Task: estimate the HSE06 on r²SCAN+rVV10 geometries result for polar orthorhombic (Pca21) Hf0.5Zr0.5O2 with Ba on 6.25% of the cation sites and Nb on 12.5% of the cation sites (stress-free, one quasi-random Hf13Zr13Nb4Ba2O64 cell, lowest unconstrained path found for polarization reversal in 32 formula units) (remark: not checked against measurements; the saddle is unconfirmed).
Answer: transition-state energy for polarization switching, relative to the initial polar state 2.1 meV per formula unit

Q: What does r2SCAN give for an O atom (bonded to 1 In, 1 Ga and 1 Zn; 3.73 Å from the defect) at interstitial H (charge +1; as a hydroxyl; nearest metals Zn at 2.5 Å, Zn at 2.6 Å, Ga at 3.3 Å, Zn at 3.4 Å and In at 3.4 Å) in amorphous InGaZnO4 of low density (5.24 g/cm³) (remark: such values missed their lab check; a learned potential made the glass; includes a lasting rearrangement of the glass)?
A: The NQCC C_Q for ¹⁷O is 5.33 MHz and the EFG asymmetry parameter η is 0.63.

Task: estimate the PBEsol ΔSCF on r²SCAN geometries result for Sr incorporated on the La sublattice adjacent to Hf incorporated on the La sublattice in A-lanthanum oxide (charge -2, on the O site with 4 La at 2.37 to 2.45 Å, atom: Sr with 7 O at 2.42 to 3.01 Å, part of the defect) (remark: such values missed their lab check, which had only other elements; less sure, as charge may have moved towards the hole).
Answer: Sr 3d core-level binding energy shift relative to substitutional Sr on the La site in charge state -1 0.08 eV

Q: What does LAK on r²SCAN geometries give for a Ga atom (bonded to 4 O; 3.76 Å from the defect) at interstitial H (charge +1; as a hydroxyl; nearest metals Ga at 2.3 Å, Ga at 2.4 Å, Ga at 2.6 Å, Ga at 3.3 Å and Ga at 3.3 Å) in a-GaZnO (Ga:Zn = 2:1) (remark: such values missed their lab check; a learned potential made the glass; the sign means little, as η is near 1)?
A: The ⁷¹Ga QCC (C_Q) is -16.7 MHz.

Task: estimate the detailed balance with unit sticking on rev-vdW-DF2 result for ScCp3 adsorbed on Sc/Si-terminated ScSi(010) (axes c < a < b) (remark: this method missed its lab check on binding energies; an adsorbate's ring lies on the surface, and has nearly left its metal).
Answer: desorption rate constant at 200 °C, log10(k/s⁻¹) -3.0, desorption rate constant at 300 °C, log10(k/s⁻¹) 0.7 and desorption rate constant at 400 °C, log10(k/s⁻¹) 3.2

Task: estimate the LAK on r²SCAN geometries result for a Ga atom (bonded to 4 O; 3.17 Å from the defect) at an O vacancy (charge +2; the missing O was bonded to 2 Ga and 1 Zn; nearest metals Ga at 2.0 Å, Zn at 2.1 Å, Zn at 2.7 Å, Ga at 3.2 Å and Ga at 3.2 Å) in amorphous multicomponent oxide with In, Ga and Zn cations in a mole ratio of 2:3:1 (remark: such values missed their lab check; a learned potential made the glass; includes a lasting rearrangement of the glass).
Answer: ⁷¹Ga QCC (C_Q) 16.8 MHz

Task: estimate the ωB97M-V//ωB97X-D3(BJ) result for the gas-phase dissociative ionization e⁻ + ScCl2(NHtBu) → ScCl(NHtBu)⁺ + Cl + 2 e⁻ (remark: not checked against measurements).
Answer: 0 K thermochemical limit for the reaction 11.12 eV

Task: estimate the LAK on r²SCAN geometries result for an O atom (bonded to 2 In and 2 Zn at 2.02 to 2.13 Å) in amorphous In-Ga-Zn oxide (In:Ga:Zn = 5:1:6) (defect-free, quenched sample 7) (remark: such values missed their lab check; a learned potential made the glass).
Answer: NQCC C_Q for ¹⁷O 2.87 MHz

Task: estimate the harmonic transition-state theory on rev-vdW-DF2 result for the H-transfer step from adsorbed CH3C(O)2CHC(CH)O to the Ir(100) surface, CH3C(O)2CHC(CH)O* → CH3C(O)2CHC(C)O* + H* (remark: this method missed its lab check on barriers).
Answer: base-10 logarithm of the forward reaction rate constant in s⁻¹ at 200 °C 5.0, base-10 logarithm of the forward reaction rate constant in s⁻¹ at 300 °C 6.5, base-10 logarithm of the forward reaction rate constant in s⁻¹ at 400 °C 7.5 and log10 of the reverse reaction rate per site in s⁻¹ at unit coverages and 300 °C 4.6

Task: estimate the ωB97M-V/SMD//B3LYP-D4 result for the second transition state in the aqueous cleavage of the Sn-N bond of Sn(OH)3-NHSn(OH)3 (a cluster model of the oxidised surface of a nitride of Sn) by HF with H3O⁺ (3 further explicit waters, etchant at 1 mol/L, its parts already together, a path on which the metal first binds the new group; at this point: Sn-N breaks and H transfer).
Answer: Wiberg bond index of the Sn–N bond to the leaving group 0.06, net atomic charge of the tin centre from intrinsic atomic orbitals 2.00 e and partial charge on the leaving nitrogen from intrinsic atomic orbital analysis -0.97 e

Q: What does r²SCAN+rVV10//rev-vdW-DF2 give for the reaction NO* → N* + O* on Al/Cu-terminated θ-CuAl2(101) (remark: not checked against measurements; the surface itself rearranges)?
A: The reaction energy for separately adsorbed reactants and products is -3.41 eV.

Task: estimate the r²SCAN molecular dynamics result for one impact of a neutral 15 eV Ar atom on clean Ge(100) (p(2×2), buckled dimers) (perpendicular incidence, nominal impact point 0.1 Å from the topmost Ge, incidence axis 0.10 Å from Ge in the top layer and 1.87 Å from Ge 1.6 Å below that layer, Ts = 0 K, evaluated at the projectile's force maximum) (remark: one trajectory, not a mean).
Answer: force acting on the projectile 29.4 eV/Å, rNN(projectile–Ge) 1.64 Å and Ek(projectile) 2.61 eV

Task: estimate the PBEsol result for diffusion of Ge along the Cu(111)–TaN(0001) coincidence boundary, with Ta-terminated WC-type TaN (4:3 lattice match, 30° rotation, strains of -0.6% and -0.6% in TaN) (remark: the same calculation in r2SCAN missed its lab check; an idealized interface).
Answer: Arrhenius activation energy for diffusion along [-101], including any point-defect formation term 1.05 eV and Arrhenius activation energy for diffusion along [1-21], including any point-defect formation term 1.05 eV

Task: estimate the HSE06 on r²SCAN geometries result for an O atom (bonded to 1 In, 1 Ga and 1 Zn; 3.91 Å from the defect) at interstitial H (charge -1; as a hydroxyl; nearest metals Ga at 2.5 Å, In at 2.6 Å, Zn at 2.6 Å, Zn at 3.0 Å and In at 3.1 Å) in amorphous In-Ga-Zn oxide (In:Ga:Zn = 3:2:1) (remark: such values missed their lab check; a learned potential made the glass; it may ionize in a larger cell; metals trap two of the electrons, and in HSE06 such forms are almost never as stable as charge +1; includes a lasting rearrangement of the glass).
Answer: NQCC C_Q for ¹⁷O 5.35 MHz

Q: What does LDA give for tetragonal (P42/nmc) ZrO2:Ho with Ho at a cation-site fraction of 6.25% and compensating V_O at an O-site fraction of 1.56% (zero stress, one Zr30Ho2O63 special quasirandom structure (SQS)) (remark: not checked against measurements)?
A: The direction-averaged optical permittivity is 5.52.

Task: estimate the HSE06 result for vanadium incorporated on the Al sublattice in zinc-blende aluminum phosphide (using elemental reference phases for the atomic chemical potentials) (remark: a hybrid suits this metal reservoir poorly; not checked against measurements).
Answer: formation energy for EF in the middle of the band gap 0.62 eV, stable charge state q at midgap EF 0.00 e, formation energy at the VBM for charge state +1 0.53 eV, formation energy at the VBM for charge state 0 0.62 eV and formation energy at the VBM for charge state -1 2.67 eV

Q: What does optB88-vdW//rev-vdW-DF2 give for Rh(CH2CHCH2)3 adsorbed on Rh(111) already carrying 1.9 CH2CHCH2 adsorbates per square nanometre (in-plane cell area 1.57 nm²) (remark: the same calculation in rev-vdW-DF2 missed its lab check on clean surfaces; it may split as it lands)?
A: The E_ads − E_ads(clean surface), positive if weaker is 0.23 eV.

Q: What does rev-vdW-DF2 give for a heterostructure of monolayer PtSe2 on polar monolayer CuBiP2Se6 (√3×√3 on 1×1, 30° rotation, polar layer bearing the strain, dipole-toward-PtSe2 state minus dipole-away-from-PtSe2 state) (remark: not checked against measurements; sensitive to the choice of valence shells)?
A: The energy change ΔE is -0.38 meV Å⁻².

Q: What does rev-vdW-DF2 give for acac_ad + HCOOH_ad → Hacac_ad + HCOO_ad on the (111) surface of Pt (Hacac: acetylacetone (enol), acac: acetylacetonate) (remark: this method missed its lab check)?
A: The activation energy relative to the separately adsorbed reactants is 0.04 eV.

Q: What does PW6B95-D3(BJ)//ωB97X-D3(BJ) give for the abstraction reaction IrCl(CO)3 + SiH3 → Ir(CO)3 + SiH3Cl in the gas phase (remark: the same calculation in ωB97M-V missed its lab check on transition metals' reaction enthalpies; strong spin-orbit coupling is left out)?
A: The ΔHr(T = 298 K) is -71.5 kJ mol⁻¹.

Task: estimate the HSE06 (partly with r²SCAN force constants) + T-matrix and Boltzmann transport result for an interstitial Zn atom in α-gallium oxide (R-3c) (charge state +2, free-carrier scattering neglected, directionally averaged) (remark: the same calculation in r2SCAN missed its lab check on dopants that give free carriers; the defect's scattering is probably a little low).
Answer: defect concentration giving ΔκL/κL,0 = −10% at room temperature 4.1e+19 cm⁻³ and defect concentration giving ΔκL/κL,0 = −50% at room temperature 7.4e+20 cm⁻³

Q: What does HSE06 give for Bi on Y's site in cubic Y2O3 (Ia-3) (charge -1, spin 1/2, on the Y site with 6 O at a mean 2.28 Å, about C3 symmetry, nucleus: Y with 6 O at 2.19 to 2.38 Å, 3.56 Å from the atom with the most spin, mean of 3 alike) (remark: this charge is never the stable one; the isotropic part lacks core polarization)?
A: The ⁸⁹Y hyperfine A-tensor eigenvalue of smallest magnitude is -0.20 MHz, the ⁸⁹Y hyperfine A-tensor eigenvalue of second-largest magnitude is 0.68 MHz and the largest-magnitude principal value of the ⁸⁹Y hyperfine tensor is 0.88 MHz.

Task: estimate the HSE06 result for Fe on Ga's site next to interstitial N in wurtzite GaN (P63mc) (charge +1, spin 5/2, about C1 symmetry, nucleus: Ga with 4 N at 1.94 to 1.95 Å, 3.16 Å from the atom with the most spin) (remark: a state with opposed spins is lower; not HSE06's ground state).
Answer: nuclear quadrupole coupling constant (NQCC) of gallium-69 -5.05 MHz, EFG asymmetry parameter η 0.37, local spin population from Voronoi analysis 0.007 electrons, l = 0 projected spin population in the atom's PAW sphere 0.002 electrons, spin-up minus spin-down p occupation in the atom's PAW sphere 0.004 electrons and d-orbital spin population in the atom's PAW sphere 0.002 electrons

Q: What does ωB97M-V/SMD//B3LYP-D4 give for the intermediate in the aqueous oxidation of the Si-Si bond of SiH(SiH3)2-SiH3 (a cluster model of silicon) by HO2⁻ (1 further explicit water, etchant at 1 mol/L, multistep oxidation; at this point: with the bond whole)?
A: The bond order (Wiberg) of the Si–Si linkage to the departing fragment is 0.89, the net atomic charge of the silicon centre from intrinsic atomic orbitals is -0.04 e and the partial charge on the leaving silicon from intrinsic atomic orbital analysis is 0.57 e.

Task: estimate the r2SCAN result for Si on Hf's site near the interface of monoclinic HfO2(001) on amorphous SiO2 (0.4 Å into the monoclinic HfO2 from interface 2, at a site bonded to 7 O, Fermi level at the VBM of monoclinic HfO2, against Si and hcp Hf) (remark: one site in one model; not checked against measurements).
Answer: ΔHf (q = +2) 1.98 eV and ΔHf (q = 0) 2.92 eV

Task: estimate the ωB97M-V//ωB97X-D3(BJ) result for the gas-phase dissociation NbF5(NHMe2)⁺ (in loosely held pieces) → NbF4(NHMe2) + F⁺ (remark: not checked against measurements).
Answer: E_diss at 0 K 13.68 eV

Task: estimate the LAK on r²SCAN geometries result for an O atom (bonded to 1 In and 2 Ga; 3.09 Å from the defect) at an O vacancy holding one H (charge -1; as H on metal; the missing O was bonded to 2 Ga and 1 Zn; nearest metals Ga at 1.5 Å, Ga at 1.7 Å, Zn at 2.1 Å, Zn at 3.2 Å and Zn at 3.4 Å) in amorphous multicomponent oxide with In, Ga and Zn cations in a mole ratio of 1:1:2 (remark: such values missed their lab check; a learned potential made the glass; metals trap two of the electrons, and in HSE06 such forms are almost never as stable as charge +1).
Answer: NQCC C_Q for ¹⁷O 4.80 MHz

Q: What does rev-vdW-DF2 give for CCHCHCHC at Al-terminated ZrAl3(110) (D0₂₃ phase) (remark: this method missed its lab check)?
A: The formation energy w.r.t. CH4(g) + H2(g) is 6.33 eV.

Task: estimate the PBE0-D3(BJ)//ωB97X-D3(BJ) result for the gas-phase ligand exchange Pt(CH3)2(CO)2 + SiCl(CH3)3 → Pt(CH3)Cl(CO)2 + Si(CH3)4 (remark: not checked against measurements).
Answer: activation enthalpy ΔH‡ at 298 K for the singlet pathway from isolated reactants 196.4 kJ mol⁻¹

Q: What does DLPNO-CCSD(T)/CBS//B3LYP-D4 plus ωB97M-V/SMD solvation with no outer waters give for the aqueous half-reaction [SbF4(OH)2]⁻ + 2 H⁺ + 2 e⁻ ⇌ [SbF4(H2O)]⁻ + H2O (remark: the same calculation in ωB97M-V/SMD missed its lab check; the method's mean absolute error on like measurements is 0.29 V)?
A: The standard electrode potential relative to the standard hydrogen electrode (SHE) is 0.38 V.

Task: estimate the r2SCAN result for Bi-doped Σ13 (320)[001] symmetric tilt grain boundary in fcc Cu (one solute per 0.69 nm² of boundary area) (remark: this method missed its lab check).
Answer: min E_seg vs. substitutional solute in bulk Cu (E_seg < 0: segregation favored) -1.47 eV

Q: What does r²SCAN+rVV10 give for a free-standing (101) film of 12 cation layers cut from polar orthorhombic (Pca21) ZrO2 (polar axis c, bare, faces named by its polarization as cut) (remark: this method missed its lab check; the film left that phase as it relaxed, and what it became depends on the search)?
A: The (d_1,2 − d_bulk)/d_bulk for cation planes numbered from the +P face is -27.2 %, the (d_2,3 − d_bulk)/d_bulk for cation planes numbered from the +P face is 20.5 %, the (d_3,4 − d_bulk)/d_bulk for cation planes numbered from the +P face is -16.6 %, the (d_4,5 − d_bulk)/d_bulk for cation planes numbered from the +P face is 14.1 %, the (d_5,6 − d_bulk)/d_bulk for cation planes numbered from the +P face is -13.6 % and the (d_6,7 − d_bulk)/d_bulk for cation planes numbered from the +P face is 12.9 %.